Simulation summary

According to r2SCAN+rVV10 on rescaled PBEsol geometries, the [11-2]-oriented open step on the titanium-terminated (111) face of titanium mononitride (space group Fm-3m) (unreconstructed, step height one layer, (375) vicinal with 7.4 Å terraces, runner-up edge termination by PBEsol energy (chemical potentials midway between pure-element limits), minimum-coordination atom Ti with 2 neighbours, stoichiometric step) (remark: run without spin, though a magnetic state lies lower; such dipoles came out smaller than the few measured ones) has a step dipole per period along the edge (positive values lower the work function) of 1.105 D. According to RPBE on rescaled PBEsol geometries, the step running along [0-11] that results from misorientation towards (100) on the (211) surface of tungsten (space group Im-3m) (obtained from the unreconstructed stepped (411) surface with single-layer steps and 4.6 Å terraces) (remark: such dipoles came out smaller than the few measured ones) has a step dipole per period along the edge (positive values lower the work function) of 0.171 D. At the RPBE on rescaled PBEsol geometries level, the step along [1-11] on the (110) surface of WSi2 (C11b structure, unreconstructed, one layer high, from the vicinal (4 3 -1) surface with terraces 13.7 Å wide, lowest-energy edge termination in PBEsol at midway chemical potentials, whose least coordinated atom is Si with 5 neighbours, stoichiometric) (remark: such dipoles came out smaller than the few measured ones) shows a step dipole per period along the edge (positive values lower the work function) of -0.195 D.